monoclinic LuTaSe4 (P2/c), ε_[010] = -1%, uniaxial by DFT-HSE06 => maximum distance from Lu to its first-shell neighbors 3.022 Å, average transverse strain 0.305 %
monoclinic Lu2Ti2O7 (lutetium dititanate) (C2/m), ε_[001] = +3%, uniaxial by DFT-HSE06 => maximum distance from Lu to its first-shell neighbors 2.272 Å, average transverse strain -0.967 %
orthorhombic LuScTe2BrCl (Pmm2), (001) in-plane biaxial strain of +3% by HSE06+D3 => maximum distance from Lu to its first-shell neighbors 3.046 Å, strain perpendicular to the (001) plane -1.302 %